Computed values

According to DFT (LDA), a (10-10)-oriented film of CdTe (approximately 12 Å thick, with S on the outermost Te sites) has an ionisation energy of 5.73 eV.

At the PBE0@PBE level, the ordered In0.5Ga0.5N(010) surface in Cm (6.7 Å thick) shows an ionisation energy of 6.57 eV.

At the DFT-PBEsol level, a (001) film of GeO2 (about 11 Å thick, with S for the outermost O) shows an ionisation energy of 6.65 eV.

According to DFT-PBEsol, the F4InTi(110) surface in P-43m (7.2 Å thick) has an ionisation energy of 3.01 eV.

According to DFT-PBEsol, an isolated sheet of ReS4V has an ionisation energy of 5.72 eV.

At the HSE06@PBE level, the NaOSY(11-20) surface in P3m1 (6.4 Å thick) shows an ionisation energy of 5.56 eV.

Experiment gives S2Sn (P-3m1) an ionisation energy of 6.44 eV (single crystal, 300 K, slight surface contamination, possible band bending, XPS). According to optB88-vdW, an isolated sheet of 1T-S2Sn (2L) has an ionisation energy of 7.15 eV.

According to PBE+D3(BJ), an isolated sheet of CdI2-type I2Mg in P-3m1 (2L) has an ionisation energy of 6.32 eV.